4H-SiC [P63mc], Nb on Si's site, 4H polytype, charge 0, spin 1/2, on the quasi-cubic site of Si, about C1 symmetry, nucleus: Si with 4 C at 1.86 to 1.91 Å, 3.02 Å from the atom with the most spin; PBEsol on HSE06 geometries (remark: not fully relaxed); integrated spin magnetization in the atom's Voronoi volume 0.017 electrons
baddeleyite-type hafnium oxide, Hf-site Ca (CaHf), charge -1, spin 1/2, about C1 symmetry, nucleus: Hf with 7 O at 2.04 to 2.20 Å, 2.09 Å from the atom with the most spin; DFT-HSE06 (remark: this charge is never the stable one); integrated spin magnetization in the atom's Voronoi volume -0.016 electrons; s-orbital spin population in the atom's PAW sphere -0.001 electrons; local p-channel spin population (PAW-sphere projection) -0.001 electrons; atomic d spin population ρ_d (PAW sphere) -0.017 electrons
HZO [Pc, #7], Y-Y pair (YHf–YZr), polar orthorhombic phase, Hf and Zr in alternate (001) planes, charge -1, spin 1/2, about C1 symmetry, nucleus: Hf with 7 O at 2.06 to 2.22 Å, 2.12 Å from the atom with the most spin; r²SCAN on HSE06 geometries (remark: this charge is never the stable one); integrated spin magnetization in the atom's Voronoi volume -0.011 electrons
monoclinic zirconia, Nb-vacancy pair (NbZr–VO), charge -1, spin 1, on the O site with 4 Zr at a mean 2.21 Å, about C1 symmetry, nucleus: Zr with 7 O at 2.05 to 2.29 Å, 3.43 Å from the atom with the most spin; DFT-HSE06; integrated spin magnetization in the atom's Voronoi volume 0.010 electrons; s-orbital spin population in the atom's PAW sphere 0.002 electrons; atomic d spin population ρ_d (PAW sphere) 0.007 electrons
diamond cubic Si [Fd-3m], Au on Si's site next to interstitial Fe, charge 0, spin 3/2, about Cs symmetry, nucleus: Fe with 9 Si at 2.40 to 2.91 Å and 1 Au at 2.56 Å, part of the defect and with the most spin; DD-PBE0 on HSE06 geometries; integrated spin magnetization in the atom's Voronoi volume 2.516 electrons